Formula & Space group & Method & Result \\
\hline
CsAlCl4 & Pnma & r2SCAN+rVV10 & density 2.69 g/cm³; energy above competing phases -53 meV/atom; cohesive energy 3.76 eV/atom \\
Sc3AlSi2 & Immm & r²SCAN & density 3.22 g/cm³; energy above competing phases 40 meV/atom; cohesive energy 4.89 eV/atom; states at Fermi level 0.56 per eV per atom \\
V$_2$Ta$_2$BaO$_{11}$ & R$\bar{3}$m, rhombohedral & r²SCAN & density 5.13 g/cm³; energy above competing phases -20 meV/atom; cohesive energy 6.65 eV/atom \\
Ag$_2$Mg$_{10}$Ba & Fmmm, orthorhombic & r²SCAN & density 3.20 g/cm³; energy above competing phases 38 meV/atom; cohesive energy 2.01 eV/atom; states at Fermi level 0.57 per eV per atom \\